Simulation summary

Task: estimate the HSE06 on r2SCAN geometries result for a Zn atom (bonded to 4 O; to 5 O without the defect; 2.68 Å from the defect) at interstitial H (charge -1; as H on metal; nearest metals Zn at 1.6 Å, Zn at 1.8 Å, Zn at 2.7 Å, Zn at 3.0 Å and Ga at 3.1 Å) in amorphous oxide with a metal composition of In:Ga:Zn = 1:1:4 (remark: such values missed their lab check; a learned potential made the glass; usually not the lowest form at this charge).
Answer: electric quadrupole interaction constant C_Q(⁶⁷Zn) -23.9 MHz

Q: What does HSE06 on r2SCAN geometries give for a Zn atom (bonded to 3 O and 1 H; to 4 O without the defect; 1.92 Å from the defect) at an O vacancy holding one H (charge +1; as H on metal; the missing O was bonded to 2 Ga and 1 Zn; nearest metals Ga at 1.9 Å, Zn at 2.0 Å, Ga at 2.5 Å, Ga at 2.5 Å and Zn at 3.5 Å) in Ga-Zn-O in the amorphous phase (Ga:Zn at. ratio 2:1) (remark: such values missed their lab check; a learned potential made the glass; includes a lasting rearrangement of the glass)?
A: The electric quadrupole interaction constant C_Q(⁶⁷Zn) is 42.1 MHz.